Compound	Functional	Remark	Optical relative permittivity ε$_{opt}$	ε$_{static}$
a-ITO (In:Sn = 72:28)	r2SCAN+rVV10	a learned potential made the glass	4.46	14.6
a-Ge-Te-Ga-Se (30 at.% Te, 20 at.% Ga and 16 at.% Se, balance Ge)	r2SCAN+rVV10	a learned potential made the glass	14.0	21.8
a-HfLaON (21.4 at.% Hf, 18.3 at.% La, 40.4 at.% O and 19.9 at.% N)	r2SCAN+rVV10	a learned potential made the glass	5.11	24.9
amorphous In53Ga21Zn16Sn10 oxide	r2SCAN+rVV10	a learned potential made the glass	4.30	15.4
amorphous As38Si29Se33	r2SCAN+rVV10	a learned potential made the glass	7.70	9.53
a-SiCaON (26.2 at.% Si, 13.5 at.% Ca, 48.8 at.% O and 11.4 at.% N)	r2SCAN+rVV10	a learned potential made the glass	2.86	8.25
amorphous aluminum silicon calcium oxide (Si/(Al+Si+Ca) = 0.4, Ca/(Al+Si+Ca) = 0.2)	r2SCAN+rVV10	a learned potential made the glass	2.54	6.71
amorphous N54Si46 at 2.994 g/cm³	r2SCAN+rVV10	a learned potential made the glass	4.92	9.63
amorphous bismuth tungsten oxide (W/(Bi+W) = 0.33)	r2SCAN+rVV10	a learned potential made the glass; the cells have voids	4.50	26.8
amorphous Si50Al37Mg13 oxide	r2SCAN+rVV10	a learned potential made the glass	2.45	5.70
amorphous silicon boron calcium aluminum oxide (B/(Si+B+Ca+Al) = 0.23, Ca/(Si+B+Ca+Al) = 0.18, Al/(Si+B+Ca+Al) = 0.05)	r2SCAN+rVV10	a learned potential made the glass	2.35	5.33
amorphous zinc aluminum indium oxide (Al/(Zn+Al+In) = 0.24, In/(Zn+Al+In) = 0.23)	r2SCAN+rVV10	a learned potential made the glass	3.84	13.2
amorphous zinc silicon tungsten oxide (Si/(Zn+Si+W) = 0.21, W/(Zn+Si+W) = 0.2)	r2SCAN+rVV10	a learned potential made the glass	3.42	10.4
a-Ge$_3$Te$_5$S$_2$	r2SCAN+rVV10	a learned potential made the glass	11.6	21.4
amorphous Al68Hf27La5 oxide	r2SCAN+rVV10	a learned potential made the glass	3.39	13.1
a-SiBCaON (23.8 at.% Si, 10.4 at.% B, 4.2 at.% Ca, 49.9 at.% O and 11.7 at.% N)	r2SCAN+rVV10	a learned potential made the glass	2.48	5.15
a-As-S-Ge (35 at.% S and 26 at.% Ge, balance As)	r2SCAN+rVV10	a learned potential made the glass	9.11	12.5
amorphous hafnium titanium tantalum oxide (Hf$_{0.83}$Ti$_{0.09}$Ta$_{0.08}$O$_{2.04}$)	r2SCAN+rVV10	a learned potential made the glass	4.50	20.1
amorphous titanium niobium lead oxide (Ti$_{0.85}$Nb$_{0.09}$Pb$_{0.06}$O$_{1.985}$)	r2SCAN+rVV10	a learned potential made the glass	5.50	33.4
amorphous Hf35La25Y25Ti15 oxide	r2SCAN+rVV10	a learned potential made the glass	4.33	21.7
amorphous aluminum tantalum oxide (Ta/(Al+Ta) = 0.5)	r2SCAN+rVV10	a learned potential made the glass	3.58	12.6
amorphous Sb22Ge14Se64	r2SCAN+rVV10	a learned potential made the glass	8.13	15.1
a-ZrLaON (34 at.% Zr, 1.8 at.% La, 51.4 at.% O and 12.8 at.% N)	r2SCAN+rVV10	a learned potential made the glass	5.36	26.4
amorphous Hf80Lu12Ti8 oxide	r2SCAN+rVV10	a learned potential made the glass	4.54	21.9